Computed values

normal Si-N bond in the near-interface region of the Si2N2O/Si(001) stack, 2.2 Å into the amorphous Si2N2O from interface 1, total charge 0, reaction: Si-N + H2 → Si-H + H-N
functional: DFT-HSE06
remark: one path at one site in one model; the top is that of the reactants' approach, before the bond breaks; not checked against measurements
energy at the top of the minimum-energy path relative to the unreacted neutral site and isolated H2: 1.66 eV

a regular Al-O bond near the interface of orthorhombic HfO2(100) on amorphous Al2O3, 1.1 Å into the amorphous Al2O3 from interface 1, total charge 0, reaction: Al-O + H2 → Al-H + H-O
functional: DFT-HSE06
remark: one path at one site in one model; an end point may not be fully relaxed; may include a change elsewhere in the stack; r2SCAN's zero-point terms may not suit the hybrids; not checked against measurements
energy at the top of the minimum-energy path relative to the unreacted neutral site and isolated H2: 2.64 eV